Q: What does r²SCAN give for U2TlSe6 in Immm (+1.2% biaxial strain in the (001) plane)?
A: The magnetic moment is 0.48 μB/atom.

Q: What does MACE-MPA-0 (machine-learned potential) give for Ti9Zn3CN2 in P-3m1, trigonal?
A: The V/N is 13.8 Å3/atom.

Q: What does evGW@r2SCAN give for InB3N2P2 in Pmm2, orthorhombic (+3% biaxial strain in the (010) plane, other dimensions held)?
A: The photon energy at which the absorption coefficient reaches 10 μm⁻¹ is 1.230 eV, the R at 589 nm is 32.72 %, the n at 589 nm is 3.076, the optical constant k at λ = 589 nm is 1.294, the n at 193 nm is 2.337 and the optical constant k at λ = 193 nm is 0.645.

Task: estimate the N12 result for Mo4Co3Pt3 intermetallic in P3m1, trigonal.
Answer: calculated band gap 0.00 eV

Q: What does GGA-PBEsol give for Ba2UMnO6 (barium uranium manganese oxide) in Fm-3m, cubic (remark: doubtful: the gap is so narrow that the bands may be crossed or inverted)?
A: The calculated band gap is 0.03 eV.

Task: estimate the GGA-PBEsol result for RuCo4Ni3 intermetallic in Pmm2, orthorhombic (remark: without LO-TO splitting).
Answer: maximum zone-center phonon frequency (no LO-TO splitting) 281 cm^-1

Task: estimate the r²SCAN result for Cr2TiNbN4 (chromium titanium niobium nitride) in P2/m, monoclinic (spins up-up-down).
Answer: magnetic moment 0.14 μB/atom

Q: What does HSE06+D3 give for 1T-PtS2 in P-3m1, trigonal (+3% biaxial strain in the (10-10) plane)?
A: The unit-cell parameter c is 5.274 Å, the calculated density is 7.417 g/cc, the mean nearest-neighbour distance is 2.366 Å, the shortest S nearest-neighbour distance is 2.366 Å, the longest S bond length in the first coordination shell is 2.388 Å and the strain perpendicular to the (10-10) plane is -1.220 %.
When unstrained PtS2 (CdI2 type (C6), P-3m1) is measured, a = 3.54, c = 5.02 Å. When unstrained PtS2 (P-3m1) is measured, the density is 7.66 g/cm³ (298 K).